Computed values

r²SCAN+D3(BJ) predicts that N substituting for O (next to 1 Mg, 2 Sn and 1 Zn) in MgZn3Sn2O8 in C2/m (1 in 16) has a net magnetic moment of the simulation cell (spin only) of 1 μ_B and a largest local spin magnetic moment μ_spin of 0.672 μ_B.
DFT (r2SCAN) gives the neutral point defect Va_Rb in RbTlC2O6 in R-3, #148 (40-atom cell) a net magnetic moment of the simulation cell (spin only) of 1 μ_B and a largest local spin magnetic moment μ_spin of 0.040 μ_B.
DFT (r2SCAN) gives a neutral In vacancy (site 3 of 4) in In4S3Se3 in Cm (30-atom cell) a net magnetic moment of the simulation cell (spin only) of 1 μ_B and a largest local spin magnetic moment μ_spin of 0.381 μ_B.
r²SCAN+rVV10 predicts that the point defect Fe_Se (site 2 of 2) in γ-GaSe (1 in 14) has a net magnetic moment of the simulation cell (spin only) of 2 μ_B and a largest local spin magnetic moment μ_spin of 2.658 μ_B.
r²SCAN+D3(BJ)-ATM gives Bi substituting for Te in Rb2Cu2HfTe4 in C222 (1 in 16) a net magnetic moment of the simulation cell (spin only) of 1 μ_B and a largest local spin magnetic moment μ_spin of 0.241 μ_B.
DFT (r2SCAN) predicts that the point defect Al_S in Y2CuS2Te2O14 in P-1, #2 (1 in 6) has a net magnetic moment of the simulation cell (spin only) of 0.000 μ_B and a largest local spin magnetic moment μ_spin of 0.000 μ_B.
DFT (r2SCAN) predicts that N substituting for O (site 1 of 3) in SnGa2O4 in Ama2 (1 in 24) has a net magnetic moment of the simulation cell (spin only) of 1 μ_B and a largest local spin magnetic moment μ_spin of 0.374 μ_B.
r²SCAN+D3(BJ) gives a neutral Mo vacancy (site 5 of 5) in Mo5S3Se7 in Cm (45-atom cell) (remark: doubtful: the moment doesn't fit the electron count, so bands are partly filled on this k-mesh) a net magnetic moment of the simulation cell (spin only) of 1 μ_B and a largest local spin magnetic moment μ_spin of 0.157 μ_B.
rev-vdW-DF2 gives the neutral point defect Va_I in Ra2AsI in R-3m, #166 (28-atom cell) (remark: doubtful: the moment doesn't fit the electron count, so bands are partly filled on this k-mesh) a net magnetic moment of the simulation cell (spin only) of 0.770 μ_B and a largest local spin magnetic moment μ_spin of 0.010 μ_B.
DFT (PBEsol) gives Re substituting for Al in MnAl in Pm-3m (1 in 16) (remark: doubtful) a net magnetic moment of the simulation cell (spin only) of 25.52 μ_B.
PBEsol+SOC predicts that the point defect Fe_B (6-fold site) in α-B in R-3m, #166 (1 in 48) has a net magnetic moment of the simulation cell (spin only) of 1 μ_B, a largest local spin magnetic moment μ_spin of 0.635 μ_B and a largest orbital moment magnitude on any atom of 0.007 μ_B.
r²SCAN+rVV10 gives the point defect Cu_Zn in Rb3ZnH5 in I4/mcm, #140 (1 in 4) a net magnetic moment of the simulation cell (spin only) of 1 μ_B and a largest local spin magnetic moment μ_spin of 0.370 μ_B.